Calculated properties

amorphous multicomponent oxide with In, Ga and Zn cations in a mole ratio of 1:3:6, O atom (of those within 4 Å) whose 1s level changes most at an O vacancy (charge +2)
functional: LAK with a full core hole on r2SCAN geometries
remark: such values missed their lab check; a learned potential made the glass; some sites aren't minima in HSE06; most sites include a lasting rearrangement of the glass
O K-edge absorption centroid shift relative to the same atom without the defect, averaged over the 3 sites coordinated by 1 Ga and 2 Zn: 0.06 eV
O K-edge absorption centroid shift relative to the same atom without the defect, averaged over the 6 sites coordinated by 1 Ga and 3 Zn: -0.23 eV
centroid shift of the O K-edge X-ray absorption, same atom with versus without the defect, mean over 4 sites bonded to 1 In, 1 Ga and 1 Zn: -0.06 eV
centroid shift of the O K-edge X-ray absorption, same atom with versus without the defect, mean over 7 sites bonded to 1 In, 1 Ga and 2 Zn: -0.07 eV
O K-edge absorption centroid shift relative to the same atom without the defect, averaged over the 3 sites coordinated by 1 In and 3 Zn: 0.08 eV
site-matched ΔEc of the O K edge relative to the pristine host, averaged over 3 sites bonded to 4 Zn: -0.15 eV

low-density amorphous InGaZnO4 (5.24 g/cm³), hydroxyl's O at interstitial H (charge +1)
functional: r2SCAN with a full core hole
remark: such values missed their lab check; a learned potential made the glass; some sites aren't minima in HSE06; some sites include a lasting rearrangement of the glass
site-matched ΔEc of the O K edge relative to the pristine host, averaged over 3 sites bonded to 3 Zn: 0.95 eV

amorphous multicomponent oxide with In, Ga and Zn cations in a mole ratio of 5:1:3, O atom (of those within 4 Å) whose 1s level changes most at an O vacancy (charge 0)
functional: LAK with a full core hole on r2SCAN geometries
remark: such values missed their lab check; a learned potential made the glass; some sites may ionize in a larger cell; some sites aren't minima in HSE06
site-averaged oxygen K-edge X-ray absorption centroid shift (21 sites, each referenced to the same atom without the defect): -0.03 eV
ΔE_centroid (O K-edge XAS, same atom with defect minus without, min over 21 sites): -0.39 eV
shift in the center of gravity of the O K-edge absorption spectrum relative to the same atom in the defect-free structure, highest value among 21 sites: 0.21 eV
variability (1 SD) of the shift in the intensity-weighted mean energy of the O K-edge absorption across 21 sites: 0.18 eV
O K-edge absorption centroid shift relative to the same atom without the defect, averaged over the 6 sites coordinated by 2 In and 1 Ga: 0.00 eV
O K-edge absorption centroid shift relative to the same atom without the defect, averaged over the 5 sites coordinated by 3 In and 1 Zn: -0.08 eV

amorphous multicomponent oxide with In, Ga and Zn cations in a mole ratio of 3:2:1, O atom (of those within 4 Å) whose 1s level changes most at an O vacancy (charge +2)
functional: r2SCAN with half a core hole
remark: such values missed their lab check; a learned potential made the glass; some sites aren't minima in HSE06; some sites include a lasting rearrangement of the glass
site-averaged oxygen K-edge X-ray absorption centroid shift (36 sites, each referenced to the same atom without the defect): -0.14 eV
ΔE_centroid (O K-edge XAS, same atom with defect minus without, min over 36 sites): -0.87 eV
shift in the center of gravity of the O K-edge absorption spectrum relative to the same atom in the defect-free structure, highest value among 36 sites: 0.47 eV
variability (1 SD) of the shift in the intensity-weighted mean energy of the O K-edge absorption across 36 sites: 0.24 eV
O K-edge absorption centroid shift relative to the same atom without the defect, averaged over the 4 sites coordinated by 2 In and 1 Ga: -0.11 eV
centroid shift of the O K-edge X-ray absorption, same atom with versus without the defect, mean over 5 sites bonded to 2 In, 1 Ga and 1 Zn: -0.13 eV

amorphous multicomponent oxide with In, Ga and Zn cations in a mole ratio of 10:1:1, O atom (of those within 4 Å) whose 1s level changes most at an O vacancy (charge +2)
functional: r2SCAN with half a core hole
remark: such values missed their lab check; a learned potential made the glass; some sites aren't minima in HSE06; some sites include a lasting rearrangement of the glass
O K-edge absorption centroid shift relative to the same atom without the defect, averaged over the 8 sites coordinated by 3 In and 1 Zn: -0.37 eV
site-matched ΔEc of the O K edge relative to the pristine host, averaged over 10 sites bonded to 4 In: -0.14 eV